Relaxed structures from a DFT study of K on Al's site in Al8SbAs7 (F-43m)

They can include metastable forms and reference structures, such as a clean host or a free molecule. Learned potentials proposed many of the starting structures, and made any amorphous part.

A periodic cell (Al63As56KSb8, charge -2), relaxed in r2SCAN:
128
Lattice="-11.485 0 11.485 0 11.485 11.485 -11.485 11.485 0" pbc="T T T"
As -2.873 2.846 0.043
As -8.644 8.62 0.049
As -2.872 0.037 2.851
As -5.737 2.877 2.878
As -0.001 2.88 2.879
As -8.605 5.747 2.876
As -11.445 8.618 2.85
Al -4.302 4.315 4.313
Al -7.17 7.184 4.313
Al -10.052 10.065 4.31
Al -12.91 12.917 4.309
As -8.605 2.876 5.747
As -5.738 5.746 5.746
As -8.613 8.617 5.741
As -14.251 8.711 5.659
As -11.489 11.481 5.743
As -14.353 14.355 5.742
As -8.696 14.28 5.777
Al -12.923 10.047 7.133
Al -7.171 4.315 7.183
Al -10.005 7.24 7.238
Al -4.306 7.181 7.178
Al -7.236 9.999 7.237
Al -10.099 12.874 7.183
Al -15.729 12.965 7.241
Al -12.972 15.734 7.238
As -8.641 0.046 8.619
As -11.443 2.847 8.616
As -8.614 5.742 8.617
As -2.866 5.751 8.618
As -11.499 8.614 8.614
As -5.733 8.62 8.618
As -14.354 11.468 8.615
As -8.613 11.487 8.622
As -17.227 14.355 8.617
As -11.482 14.356 8.624
As -14.225 5.635 8.74
As -17.333 8.745 8.747
Al -7.235 7.239 9.997
Al -9.996 9.984 9.981
Al -7.162 12.926 10.049
Al -12.984 12.972 9.982
Al -15.729 15.733 9.998
Al -10.041 15.808 10.048
Al -10.054 4.313 10.062
Al -12.916 7.137 10.054
Al -15.834 10.06 10.059
Al -4.3 10.061 10.059
Al -18.661 12.921 10.064
Al -12.91 18.67 10.059
Sb -11.482 0.008 11.492
As -8.606 2.882 11.489
As -11.484 5.745 11.487
As -14.353 8.617 11.472
As -8.612 8.624 11.487
As -17.227 11.49 11.491
Sb -11.48 11.486 11.486
As -5.743 11.484 11.487
As -14.343 14.355 11.487
As -8.606 14.361 11.483
Sb -17.222 17.23 11.497
As -11.484 17.227 11.485
As -14.35 20.103 11.492
Al -12.91 4.312 12.915
Al -10.093 7.185 12.876
Al -7.163 10.048 12.928
Al -18.661 10.066 12.921
Al -15.785 12.881 12.877
Al -4.31 12.918 12.924
Al -12.919 15.806 12.926
Al -10.053 18.66 12.924
Al -15.731 7.242 12.964
Al -12.983 9.986 12.974
Al -21.47 12.989 12.987
Al -9.984 12.982 12.982
Al -18.719 15.738 13.004
Al -7.219 15.749 12.973
Al -15.727 18.723 13.002
Al -12.971 21.487 12.994
As -8.693 5.777 14.279
As -17.189 14.285 14.282
As -14.354 5.743 14.355
As -17.228 8.618 14.356
As -11.48 8.625 14.358
As -20.09 11.492 14.367
As -14.343 11.489 14.356
As -8.605 11.483 14.362
As -11.483 14.36 14.361
As -14.334 17.236 14.377
As -17.217 20.112 14.376
Al -12.972 7.241 15.733
Al -15.73 10 15.732
Al -18.719 13.009 15.735
Al -7.218 12.974 15.75
Al -21.456 15.737 15.733
Al -15.8 15.729 15.729
Al -9.991 15.747 15.746
Al -18.73 18.649 15.724
Al -12.956 18.791 15.735
Al -15.664 21.492 15.738
Al -10.039 10.049 15.808
Al -12.917 12.926 15.807
As -17.805 16.646 16.646
As -14.351 8.62 17.236
Sb -17.224 11.499 17.228
As -11.481 11.485 17.227
As -14.335 14.374 17.236
Sb -22.958 17.232 17.231
Sb -11.503 17.232 17.229
As -20.075 20.115 17.24
Sb -17.219 22.946 17.235
K -16.148 18.327 18.366
Al -18.732 15.723 18.646
Al -12.91 10.061 18.669
Al -10.048 12.924 18.661
Al -15.729 13.002 18.723
Al -21.452 18.725 18.727
Al -12.95 15.732 18.788
Al -18.725 21.506 18.794
As -14.351 11.493 20.103
As -17.219 14.375 20.114
As -20.073 17.239 20.118
As -22.963 20.104 20.104
Al -12.971 12.996 21.485
Al -15.664 15.731 21.5
Al -18.729 18.798 21.508
Al -21.465 21.489 21.487
Sb -17.222 17.235 22.945

A periodic cell (Al31As28KSb4, charge -2), relaxed in r2SCAN with forces of up to 0.12 eV/Å left:
64
Lattice="0 11.485 0 -11.485 0 0 0 0 11.485" pbc="T T T"
As -5.753 0.041 0.017
Sb -0.004 0.017 0.014
As -8.599 2.913 0.016
As -11.476 5.762 0.011
As -2.864 8.651 0.009
As -2.867 2.859 0.052
As -8.658 8.646 0.055
Al -4.307 1.408 1.418
Al -1.433 4.338 1.44
Al -10.11 7.207 1.418
Al -7.178 10.081 1.444
Al -9.988 1.524 1.507
Al -7.22 4.292 1.526
Al -4.244 7.266 1.509
Al -1.499 10.014 1.53
As -5.707 2.816 2.81
As -8.7 5.802 2.807
As -8.616 0.02 2.892
As -2.872 0.047 2.875
As -0.01 2.898 2.887
As -2.851 5.774 2.89
As -11.469 8.64 2.876
As -5.739 8.658 2.888
Al -4.307 4.267 4.246
Al -7.248 7.2 4.245
Al -7.227 1.522 4.265
Al -1.439 1.455 4.335
Al -9.989 4.279 4.262
Al -1.495 7.323 4.282
Al -4.184 10.012 4.276
Al -10.057 10.071 4.336
As -6.337 5.173 5.144
As -2.827 8.682 5.717
Sb -5.732 0.015 5.754
As -0.022 0.005 5.757
As -8.716 2.795 5.767
As -2.85 2.922 5.768
Sb -0.007 5.772 5.756
As -8.587 8.664 5.771
K -4.771 6.776 6.977
Al -1.466 10.05 7.143
Al -10.114 1.406 7.191
Al -4.244 1.526 7.249
Al -7.273 4.242 7.153
Al -9.985 7.268 7.248
Al -1.456 4.273 7.319
Al -7.241 10.066 7.322
As -2.867 0.022 8.63
As -8.651 0.074 8.637
As -11.442 2.87 8.639
As -5.731 2.928 8.628
As -8.582 5.787 8.631
As -0.009 8.642 8.624
As -2.728 5.681 8.748
As -5.849 8.806 8.771
Al -1.495 1.526 10.003
Al -4.168 4.274 10.027
Al -7.238 7.343 10.04
Al -9.987 10.011 9.997
Al -7.168 1.477 10.06
Al -10.034 4.347 10.061
Al -1.42 7.169 10.077
Al -4.343 10.102 10.085
Sb -5.733 5.772 11.482

A periodic cell (Al63As56KSb8, charge -2), relaxed in r2SCAN:
128
Lattice="-11.485 0 11.485 0 11.485 11.485 -11.485 11.485 0" pbc="T T T"
Sb 0.002 0.008 0.008
As -2.873 2.844 0.047
As -8.648 8.621 0.055
As -2.873 0.033 2.857
As -5.737 2.878 2.878
As -0.002 2.879 2.881
As -8.604 5.748 2.877
As -11.45 8.617 2.857
As -8.607 11.492 2.886
Al -4.301 4.316 4.314
Al -7.17 7.185 4.315
Al -10.054 10.064 4.313
Al -12.911 12.917 4.311
As -8.604 2.877 5.749
As -5.737 5.747 5.748
As -8.614 8.617 5.742
As -14.273 8.689 5.676
As -11.495 11.476 5.745
As -14.353 14.356 5.743
As -8.699 14.277 5.777
Al -12.933 10.039 7.132
Al -7.171 4.316 7.185
Al -10.005 7.24 7.239
Al -4.305 7.182 7.179
Al -7.236 9.999 7.237
Al -10.103 12.871 7.184
Al -15.73 12.967 7.243
Al -12.972 15.735 7.239
As -8.643 0.05 8.623
As -11.443 2.849 8.619
As -8.614 5.743 8.618
As -2.865 5.752 8.619
As -11.5 8.615 8.614
As -5.733 8.62 8.619
As -14.354 11.469 8.617
As -8.613 11.487 8.623
As -17.228 14.357 8.619
As -11.481 14.357 8.624
As -14.218 5.634 8.744
As -17.342 8.763 8.762
Al -7.235 7.24 9.998
Al -9.996 9.984 9.981
Al -7.162 12.927 10.048
Al -12.984 12.974 9.983
Al -15.729 15.734 9.999
Al -10.04 15.809 10.048
Al -10.053 4.314 10.065
Al -12.914 7.139 10.057
Al -15.832 10.068 10.067
Al -4.3 10.061 10.06
Al -18.661 12.924 10.068
Al -12.91 18.671 10.06
As -11.484 5.746 11.49
As -14.353 8.619 11.475
As -8.613 8.625 11.487
As -17.228 11.495 11.498
Sb -11.479 11.488 11.486
As -5.743 11.484 11.486
As -20.091 14.369 11.493
As -14.343 14.356 11.487
As -8.605 14.362 11.483
Sb -17.223 17.231 11.498
As -11.483 17.227 11.485
As -14.35 20.104 11.493
Al -12.91 4.312 12.918
Al -10.093 7.186 12.878
Al -7.163 10.049 12.927
Al -18.662 10.068 12.925
Al -15.784 12.885 12.881
Al -4.311 12.915 12.928
Al -12.918 15.807 12.926
Al -10.057 18.661 12.93
Al -15.731 7.243 12.966
Al -12.982 9.988 12.976
Al -21.47 12.989 12.989
Al -9.984 12.983 12.982
Al -18.718 15.74 13.008
Al -7.218 15.751 12.972
Al -15.728 18.723 13.002
Al -12.971 21.487 12.996
As -8.692 5.779 14.282
As -17.187 14.288 14.287
As -14.353 5.744 14.356
As -17.228 8.619 14.358
As -11.479 8.627 14.359
As -14.343 11.49 14.358
As -8.605 11.484 14.363
As -11.482 14.362 14.361
As -14.333 17.236 14.377
As -17.218 20.112 14.376
Al -12.971 7.242 15.734
Al -15.729 10.001 15.733
Al -18.718 13.009 15.737
Al -21.457 15.738 15.734
Al -15.798 15.733 15.733
Al -9.989 15.748 15.747
Al -18.729 18.652 15.726
Al -12.963 18.789 15.742
Al -15.665 21.485 15.744
Al -10.039 10.052 15.809
Al -12.915 12.927 15.808
Al -7.218 12.975 15.75
As -17.806 16.647 16.645
As -14.349 8.621 17.237
Sb -17.224 11.499 17.23
As -11.48 11.486 17.229
As -14.333 14.375 17.238
Sb -22.957 17.233 17.233
Sb -11.501 17.232 17.229
As -20.074 20.118 17.243
Sb -17.218 22.948 17.236
K -16.182 18.31 18.405
Al -18.735 15.721 18.645
Al -12.909 10.062 18.67
Al -10.049 12.926 18.664
Al -15.728 13.003 18.724
Al -21.451 18.727 18.728
Al -12.947 15.732 18.789
Al -18.728 21.514 18.796
As -14.351 11.493 20.105
As -17.218 14.377 20.114
As -20.071 17.241 20.119
As -22.962 20.105 20.106
Al -12.971 12.996 21.487
Al -15.66 15.731 21.501
Al -18.73 18.802 21.514
Al -21.465 21.49 21.49
Sb -17.22 17.237 22.945

A periodic cell (Al31As28KSb4, atomic moments summing to 1 μB), relaxed in r2SCAN:
64
Lattice="0 11.485 0 -11.485 0 0 0 0 11.485" pbc="T T T"
As -5.736 11.483 0.004
As -2.844 2.797 0.056
As -11.406 5.707 0.051
Al -4.321 1.397 1.432
Al -1.422 4.294 1.442
Al -9.968 7.159 1.415
Al -7.176 10.042 1.407
Al -9.978 1.488 1.487
Al -7.227 4.23 1.504
Al -4.248 7.213 1.48
Al -1.481 9.978 1.465
As -2.84 0.018 2.837
As -5.722 2.832 2.845
As -11.385 8.631 2.787
As -5.777 8.576 2.846
As -11.477 2.864 2.87
As -8.613 5.728 2.875
As -2.879 5.718 2.864
As -8.591 11.481 2.854
Al -1.39 7.226 4.097
Al -4.349 10.068 4.139
Al -7.231 1.497 4.244
Al -1.422 1.44 4.308
Al -10.002 4.247 4.258
Al -4.379 4.3 4.303
Al -7.161 7.106 4.332
Al -10.005 10.046 4.299
As -2.446 9.091 5.263
As -11.4 0.052 5.707
As -8.609 2.874 5.74
As -2.887 2.86 5.724
As -5.763 5.695 5.687
As -8.596 8.599 5.73
Sb -0.039 5.753 5.761
Sb -5.775 11.466 5.762
Al -7.149 4.33 7.11
K -3.566 7.12 7.126
Al -9.97 1.415 7.165
Al -4.248 1.472 7.225
Al -1.408 4.103 7.232
Al -9.967 7.223 7.227
Al -1.324 10.175 7.184
Al -7.22 9.936 7.29
As -11.392 2.791 8.633
As -5.765 2.845 8.587
As -8.587 5.731 8.597
As -5.731 8.617 8.62
As -0.013 8.593 8.598
As -8.601 11.466 8.612
As -2.881 11.462 8.613
As -2.461 5.27 9.089
Al -7.204 7.275 9.947
Al -1.486 1.463 9.984
Al -10.004 4.303 10.044
Al -9.989 9.98 9.988
Al -4.381 10.027 10.038
Al -7.171 1.406 10.051
Al -4.322 4.112 10.092
Al -1.339 7.177 10.168
As -8.591 2.857 11.478
Sb -5.76 5.738 11.476
As -8.597 8.602 11.462
As -2.883 8.607 11.471
Sb -11.472 11.479 11.479

A periodic cell (Al31As28KSb4, atomic moments summing to 1 μB), relaxed in r2SCAN:
64
Lattice="0 11.485 0 -11.485 0 0 0 0 11.485" pbc="T T T"
As -5.756 0.043 0.022
As -2.868 2.827 0.032
As -11.434 5.731 0.042
As -8.644 8.619 0.002
Al -4.341 1.45 1.437
Al -1.445 4.313 1.428
Al -10.012 7.181 1.431
Al -1.508 9.998 1.447
Al -7.191 10.058 1.405
Al -9.998 1.503 1.48
Al -7.258 4.249 1.501
Al -4.273 7.23 1.471
As -8.606 0.014 2.849
As -2.856 0.051 2.814
As -5.788 8.595 2.846
As -11.429 8.659 2.797
As -5.753 2.867 2.854
As -0.006 2.889 2.858
As -2.906 5.728 2.853
As -8.628 5.754 2.875
Al -1.416 7.215 4.098
Al -4.344 10.09 4.123
Al -7.244 1.504 4.245
Al -1.44 1.466 4.293
Al -10.012 4.264 4.251
Al -4.401 4.325 4.313
Al -7.167 7.121 4.339
Al -10.021 10.067 4.293
As -2.418 9.123 5.226
As -11.404 0.095 5.694
As -8.609 2.903 5.734
As -2.913 2.87 5.714
As -5.744 5.743 5.72
As -8.617 8.617 5.726
Sb -0.05 5.764 5.756
Sb -5.783 11.468 5.76
Al -7.153 4.36 7.11
Al -10.002 1.475 7.16
Al -4.268 1.485 7.223
Al -1.463 4.15 7.214
Al -9.989 7.244 7.226
K -3.661 7.354 7.198
Al -1.318 10.211 7.164
Al -7.272 9.978 7.282
As -8.649 0.027 8.605
As -11.446 2.835 8.625
As -5.784 2.858 8.583
As -8.613 5.747 8.597
As -0.035 8.613 8.589
As -2.904 11.465 8.606
As -5.844 8.693 8.691
As -2.545 5.344 9.016
Al -7.195 1.426 10.045
Al -1.509 1.476 9.975
Al -10.038 4.321 10.039
Al -7.265 7.282 9.975
Al -10.007 9.995 9.98
Al -4.342 4.145 10.072
Al -1.371 7.185 10.148
Al -4.412 10.065 10.059
Sb -0.001 0.009 11.469
As -8.619 2.877 11.47
Sb -5.79 5.754 11.473
As -2.911 8.623 11.456

A periodic cell (Al31As28KSb4, charge -2), relaxed in r2SCAN:
64
Lattice="0 11.485 0 -11.485 0 0 0 0 11.485" pbc="T T T"
As -2.845 2.841 0.029
As -11.429 5.721 0.018
As -5.689 0.075 0.082
As -8.7 8.589 0.105
Al -1.409 4.3 1.422
Al -7.142 10.034 1.418
Al -9.962 1.484 1.482
Al -4.284 1.472 1.481
Al -7.206 4.253 1.464
Al -10.093 7.16 1.483
Al -4.223 7.229 1.477
Al -1.48 9.982 1.493
As -2.849 0.027 2.849
As -8.617 5.731 2.825
As -11.461 2.86 2.862
As -5.727 2.875 2.864
As -2.844 5.727 2.86
As -11.471 8.611 2.88
As -5.713 8.603 2.868
As -8.585 11.466 2.863
Al -7.21 1.478 4.248
Al -9.958 4.238 4.241
Al -1.478 7.256 4.247
Al -4.154 9.974 4.231
Al -1.409 1.417 4.304
Al -4.32 4.301 4.299
Al -7.147 7.094 4.274
Al -10.029 10.041 4.31
As -5.802 5.628 5.613
As -2.749 8.677 5.649
As -11.442 0.017 5.729
As -8.616 2.833 5.736
As -2.843 2.866 5.724
Sb -11.467 5.727 5.729
As -8.568 8.588 5.713
Sb -5.706 11.448 5.729
Al -7.143 4.286 7.092
Al -1.392 10.036 7.096
Al -10.092 1.474 7.158
Al -4.225 1.482 7.226
Al -9.966 7.227 7.223
Al -7.318 10.074 7.239
Al -1.468 4.236 7.259
K -4.7 7.511 7.548
As -8.696 0.09 8.582
As -11.457 2.877 8.618
As -5.713 2.875 8.599
As -8.566 5.728 8.589
As -11.466 8.603 8.601
As -2.829 11.466 8.59
As -2.739 5.652 8.671
As -6.315 9.237 9.226
Al -7.135 1.405 10.029
Al -1.475 1.49 9.985
Al -4.147 4.227 9.973
Al -10.013 4.308 10.042
Al -1.381 7.092 10.04
Al -9.961 9.975 9.981
Al -7.322 7.255 10.081
Al -4.279 10.131 10.127
Sb -5.699 5.738 11.432
As -8.575 2.855 11.459
As -2.823 8.589 11.451
Sb -11.466 11.473 11.476

A periodic cell (Al31As28KSb4, charge +2, net moment 2 μB), relaxed in HSE06:
64
Lattice="0 11.485 0 -11.485 0 0 0 0 11.485" pbc="T T T"
As -8.611 2.847 0.014
Sb -0.004 11.478 0.009
As -11.3 5.743 0.104
Sb -5.872 5.782 0.101
Al -4.395 1.553 1.33
Al -7.176 10.078 1.411
Al -10.005 1.493 1.502
Al -1.329 4.405 1.496
Al -9.953 7.228 1.488
Al -4.267 7.24 1.513
Al -1.513 9.997 1.465
Al -7.34 4.254 1.572
As -2.862 0.179 2.694
As -11.459 8.648 2.829
As -5.787 8.617 2.849
As -8.609 0.004 2.852
As -5.73 2.93 2.855
As -0.012 2.877 2.885
As -2.891 5.736 2.871
As -8.661 5.768 2.97
Al -4.334 10.189 4.023
Al -7.236 1.512 4.209
Al -1.446 7.223 4.161
Al -1.463 1.472 4.304
Al -10.091 4.282 4.316
Al -10.049 10.064 4.287
Al -4.359 4.371 4.364
Al -7.161 7.153 4.363
As -2.558 9.09 5.277
As -11.457 0.047 5.688
As -8.623 2.888 5.683
As -8.675 8.585 5.715
Sb -5.779 11.479 5.714
As -2.915 2.874 5.753
As -5.742 5.795 5.787
Sb -0.158 5.736 5.864
Al -9.947 1.384 7.094
Al -7.212 4.35 7.074
Al -4.282 1.464 7.205
Al -10.034 7.221 7.242
Al -7.29 9.966 7.166
Al -1.365 10.153 7.17
Al -1.435 4 7.346
K -3.455 7.082 7.435
As -5.921 2.759 8.508
As -2.873 0.01 8.591
As -11.284 2.757 8.597
As -8.629 5.727 8.584
As -0.122 8.531 8.617
As -8.664 11.401 8.591
As -5.899 8.739 8.73
As -2.555 4.953 9.41
Al -1.381 1.447 9.895
Al -7.278 1.364 10.03
Al -4.726 4.17 9.999
Al -7.314 7.223 9.996
Al -10.075 9.943 9.975
Al -4.281 10.071 10.05
Al -9.99 4.291 10.061
Al -1.336 7.093 10.29
As -2.599 3.133 11.229
As -5.747 0.032 11.433
As -2.897 8.586 11.48
As -8.625 8.663 11.478

A periodic cell (Al31As28KSb4, charge +1, net moment 3 μB), relaxed in HSE06:
64
Lattice="0 11.485 0 -11.485 0 0 0 0 11.485" pbc="T T T"
As -5.756 0.011 0.015
Sb -0.002 0.005 0.002
As -8.616 2.868 0.004
Sb -5.772 5.749 0.009
As -8.633 8.622 0.008
As -2.862 2.821 0.06
As -11.442 5.723 0.056
Al -4.329 1.426 1.442
Al -1.441 4.306 1.449
Al -10.012 7.173 1.429
Al -7.194 10.055 1.422
Al -9.999 1.498 1.5
Al -7.252 4.246 1.508
Al -4.265 7.232 1.489
Al -1.5 9.996 1.479
As -2.855 0.045 2.836
As -11.413 8.65 2.8
As -8.61 0.006 2.866
As -5.752 2.859 2.866
As -0.014 2.877 2.878
As -8.643 5.734 2.877
As -2.887 5.743 2.869
As -5.78 8.602 2.854
Al -1.399 7.235 4.114
Al -4.34 10.095 4.138
Al -7.252 1.502 4.259
Al -1.439 1.45 4.312
Al -10.03 4.261 4.27
Al -4.325 4.294 4.297
Al -7.23 7.183 4.295
Al -10.042 10.07 4.301
As -2.455 9.096 5.284
As -5.936 5.594 5.6
As -11.43 0.066 5.718
As -8.641 2.876 5.742
As -2.894 2.867 5.743
As -8.643 8.619 5.736
Sb -5.775 -0.001 5.761
Sb -0.053 5.765 5.766
K -3.798 7.177 7.102
Al -10.014 1.436 7.177
Al -4.266 1.486 7.239
Al -1.43 4.139 7.235
Al -7.227 4.286 7.191
Al -10.004 7.236 7.239
Al -7.288 10 7.242
Al -1.335 10.182 7.2
As -8.638 0.01 8.63
As -11.43 2.817 8.643
As -5.777 2.848 8.612
As -8.64 5.736 8.619
As -0.029 8.608 8.61
As -2.887 11.482 8.618
As -5.891 8.729 8.733
As -2.524 5.335 9.046
Al -1.503 1.484 10
Al -7.28 7.232 10.006
Al -10.009 9.986 9.995
Al -7.194 1.419 10.065
Al -4.331 4.131 10.102
Al -10.047 4.303 10.069
Al -4.333 10.065 10.069
Al -1.361 7.193 10.162
As -2.891 8.616 11.482

A periodic cell (Al31As28KSb4, net moment 2 μB), relaxed in HSE06:
64
Lattice="0 11.485 0 -11.485 0 0 0 0 11.485" pbc="T T T"
As -5.746 0.053 0.014
As -11.431 5.737 0.013
As -2.838 2.804 0.067
As -8.68 8.645 0.067
Al -7.208 4.275 1.44
Al -1.414 4.321 1.427
Al -7.163 10.07 1.427
Al -4.298 1.401 1.467
Al -9.975 1.509 1.468
Al -10.083 7.186 1.467
Al -4.231 7.252 1.474
Al -1.479 10.004 1.481
As -5.736 2.866 2.813
As -8.618 5.748 2.813
As -2.841 5.767 2.845
As -5.717 8.643 2.845
As -8.608 0.009 2.851
As -11.475 2.876 2.851
As -0.007 8.623 2.869
As -2.861 11.476 2.868
Al -7.226 1.507 4.221
Al -9.977 4.258 4.221
Al -4.284 4.295 4.224
Al -7.189 7.199 4.224
Al -1.417 1.422 4.279
Al -1.533 7.315 4.274
Al -4.169 9.95 4.273
Al -10.061 10.067 4.28
As -5.958 5.525 5.45
Sb -5.703 0.02 5.688
As -8.659 2.825 5.718
As -2.859 2.878 5.693
Sb -11.463 5.781 5.687
As -8.606 8.625 5.694
As -0.002 11.482 5.715
As -2.913 8.57 5.78
Al -10.077 1.407 7.139
Al -1.376 4.179 7.148
Al -7.221 4.263 7.099
Al -1.462 10.021 7.07
Al -7.305 10.108 7.148
Al -4.235 1.507 7.207
Al -9.977 7.249 7.207
K -4.62 6.866 7.71
As -2.836 0.017 8.565
As -8.641 0.063 8.606
As -11.421 2.843 8.606
As -5.727 2.899 8.575
As -8.585 5.756 8.575
As -11.467 8.647 8.565
As -2.429 5.372 8.955
As -6.113 9.056 8.957
Al -7.156 1.463 10.024
Al -1.478 1.498 9.971
Al -10.021 4.327 10.024
Al -9.986 10.006 9.971
Al -4.212 4.146 10.064
Al -1.317 7.227 10.087
Al -7.339 7.272 10.064
Al -4.256 10.167 10.087
As -8.594 2.89 11.449
Sb -5.706 5.778 11.422
As -2.855 8.629 11.444
Sb -11.473 0.011 11.467

A periodic cell (Al31As28KSb4, charge -1, net moment 1 μB), relaxed in HSE06:
64
Lattice="0 11.485 0 -11.485 0 0 0 0 11.485" pbc="T T T"
As -5.745 0.072 0.049
As -11.412 5.739 0.049
As -2.857 2.795 0.072
As -8.689 8.627 0.073
Al -7.216 4.268 1.419
Al -1.43 4.317 1.425
Al -1.501 9.983 1.444
Al -7.167 10.054 1.425
Al -4.311 1.424 1.497
Al -9.986 1.497 1.454
Al -10.06 7.173 1.497
Al -4.242 7.242 1.462
As -8.616 0.003 2.844
As -11.481 2.868 2.844
As -5.747 2.898 2.83
As -8.586 5.737 2.83
As -2.87 5.749 2.849
As -5.735 8.614 2.849
As -0.021 8.618 2.851
As -2.866 11.462 2.851
Al -7.237 1.514 4.21
Al -9.97 4.246 4.21
Al -1.428 1.41 4.268
Al -4.369 4.347 4.284
Al -7.137 7.115 4.284
Al -1.54 7.299 4.251
Al -4.185 9.944 4.251
Al -10.073 10.056 4.268
As -11.472 0.011 5.712
Sb -5.717 0.014 5.671
As -8.627 2.856 5.72
As -2.885 2.864 5.661
As -5.746 5.737 5.684
Sb -11.47 5.766 5.671
As -8.62 8.598 5.661
As -2.886 8.598 5.742
Al -10.055 1.429 7.13
Al -1.398 4.156 7.114
Al -7.153 4.331 7.056
Al -1.452 10.032 7.061
Al -7.328 10.086 7.114
Al -4.245 1.498 7.198
Al -9.986 7.239 7.198
K -4.372 7.113 7.958
As -2.859 0.001 8.565
As -8.651 0.052 8.588
As -11.432 2.833 8.588
As -5.74 2.887 8.566
As -8.597 5.744 8.566
As -11.483 8.625 8.565
As -2.391 5.29 8.952
As -6.194 9.094 8.953
Al -7.158 1.443 10.014
Al -1.498 1.497 9.962
Al -4.205 4.132 10.036
Al -10.041 4.326 10.014
Al -7.352 7.279 10.036
Al -9.987 9.986 9.962
Al -1.311 7.155 10.083
Al -4.328 10.173 10.083
Sb -11.483 0.001 11.447
As -8.606 2.878 11.432
Sb -5.713 5.771 11.393
As -2.879 8.605 11.399

A periodic cell (Al31As28KSb4, charge -2), relaxed in HSE06:
64
Lattice="0 11.485 0 -11.485 0 0 0 0 11.485" pbc="T T T"
As -5.761 0.024 0.046
As -8.623 2.862 0.024
As -2.869 2.872 0.02
As -11.461 5.724 0.046
Sb -5.757 5.729 0.014
As -8.613 8.616 0.02
As -2.883 8.602 0.023
Sb -0.019 11.466 0.032
Al -4.328 1.477 1.397
Al -10.008 7.158 1.397
Al -10.006 1.48 1.523
Al -7.244 4.242 1.524
Al -1.444 4.303 1.461
Al -4.265 7.22 1.52
Al -7.182 10.042 1.461
Al -1.513 9.973 1.545
As -2.902 0.095 2.8
As -11.39 8.584 2.8
As -5.751 2.834 2.864
As -0.021 2.859 2.906
As -8.652 5.734 2.864
As -2.893 5.714 2.911
As -5.771 8.593 2.911
As -8.627 11.464 2.906
Al -1.41 7.239 4.17
Al -4.247 10.075 4.17
Al -1.455 1.408 4.349
Al -7.235 1.472 4.282
Al -10.014 4.251 4.282
Al -4.392 4.275 4.339
Al -7.211 7.093 4.339
Al -10.077 10.031 4.349
As -2.214 9.272 5.123
As -5.858 5.628 5.674
As -11.411 0.075 5.79
As -8.615 2.87 5.758
As -2.884 2.868 5.772
Sb -0.05 5.722 5.785
As -8.618 8.601 5.772
Sb -5.764 11.436 5.785
K -3.935 7.546 6.778
Al -10.011 1.474 7.199
Al -7.183 4.303 7.16
Al -1.358 10.128 7.203
Al -4.263 1.474 7.261
Al -1.51 4.217 7.341
Al -10.012 7.222 7.261
Al -7.268 9.976 7.34
As -8.644 0.036 8.644
As -11.449 2.841 8.644
As -5.756 2.869 8.637
As -8.616 5.73 8.637
As -2.808 5.655 8.733
As -0.027 8.592 8.658
As -5.829 8.677 8.73
As -2.893 11.459 8.658
Al -1.501 1.484 10.014
Al -4.223 4.243 10.015
Al -7.242 7.262 10.014
Al -10.001 9.984 10.014
Al -7.181 1.428 10.076
Al -10.058 4.304 10.076
Al -1.448 7.093 10.104
Al -4.393 10.037 10.103

A periodic cell (Al31As28KSb4, charge -1, net moment 1 μB), relaxed in HSE06:
64
Lattice="0 11.485 0 -11.485 0 0 0 0 11.485" pbc="T T T"
As -5.74 0.058 0.042
As -2.851 2.83 0.023
As -11.432 5.726 0.007
As -8.686 8.63 0.076
Al -1.412 4.301 1.411
Al -7.154 10.044 1.44
Al -4.281 1.438 1.45
Al -9.973 1.486 1.471
Al -7.203 4.255 1.451
Al -10.079 7.151 1.459
Al -4.232 7.231 1.477
Al -1.48 9.973 1.477
As -2.852 0.005 2.836
As -5.724 2.853 2.828
As -8.615 5.733 2.813
As -2.846 5.73 2.845
As -11.469 2.86 2.85
As -11.468 8.601 2.856
As -5.723 8.608 2.862
As -8.599 11.473 2.86
Al -7.211 1.483 4.232
Al -9.965 4.238 4.224
Al -1.487 7.258 4.24
Al -4.156 9.96 4.228
Al -1.412 1.41 4.286
Al -4.311 4.285 4.264
Al -7.155 7.098 4.254
Al -10.043 10.034 4.291
As -5.824 5.599 5.566
As -11.451 0 5.716
As -8.624 2.827 5.723
As -2.842 2.861 5.702
Sb -11.466 5.729 5.705
As -8.587 8.579 5.7
As -2.793 8.64 5.671
Sb -5.692 11.465 5.705
Al -10.066 1.434 7.137
Al -7.155 4.279 7.071
Al -1.411 10.023 7.076
Al -4.229 1.498 7.212
Al -1.431 4.202 7.222
Al -9.987 7.225 7.211
Al -7.336 10.101 7.163
K -4.698 7.363 7.589
As -8.661 0.066 8.614
As -11.429 2.84 8.598
As -5.717 2.889 8.583
As -8.582 5.727 8.568
As -11.48 8.605 8.585
As -2.835 11.474 8.569
As -2.675 5.589 8.688
As -6.258 9.168 9.132
Al -7.143 1.457 10.023
Al -1.476 1.492 9.971
Al -4.145 4.215 9.968
Al -10.027 4.307 10.026
Al -1.373 7.095 10.031
Al -9.999 9.981 9.97
Al -7.359 7.212 10.098
Al -4.243 10.167 10.139
Sb -5.69 5.739 11.423
As -2.839 8.583 11.439
As -8.59 2.87 11.455
Sb -11.478 11.478 11.469
